Computed values

monoclinic gallia, Cl_i | HSE06 (remark: a lower state may be missing; the carriers may be the host's own; a charge may not be stable; the host's gap may be too narrow; this method missed its lab check) | transition level above valence band (+3/+1): 0.59 eV | transition level below conduction band (+3/+1): 3.62 eV
sinoite (disilicon dinitride oxide), B_Si–B_Si pair, ground-state structure at each charge state q | r2SCAN (remark: the pair may not be bound; not checked against measurements) | transition level above valence band (-1/-2): 1.93 eV | pressure coefficient of the transition level's height above the valence band (-1/-2): 25 meV/GPa | pressure coefficient of the transition level's depth below the conduction band (-1/-2): 42 meV/GPa
c-indium sesquioxide, Pd_In, 6-fold O-coordinated In site, mean distance 2.18 Å, total magnetic moment 0 μB for q = +1 and 1 μB for q = 0 | HISS (remark: this method missed its lab check) | transition level above valence band (+1/0): 2.49 eV | transition level below conduction band (+1/0): 1.05 eV
hexagonal lanthanum(III) oxide, N_O, net magnetization 0 μB (q = +1), 1 μB (q = 0), metastable geometry for q = 0 | HISS (remark: one charge is never the lowest (negative U); this method missed its lab check) | transition level above valence band (+1/0): 4.91 eV | transition level below conduction band (+1/0): 0.98 eV